Calculated properties

crystal	space group	theory	result
Cd3 K2 O4	#15	DFT-r2SCAN	b-axis hole effective mass 2.1 m0; mh* (∥ c) 3.5 m0; mh* normal to the bc plane 9.1 m0
Li1 O2 Tb1	#62	DFT-r2SCAN	b-axis hole effective mass 3.0 m0; m*h,a 4.0 m0; mh* (∥ c) 5.8 m0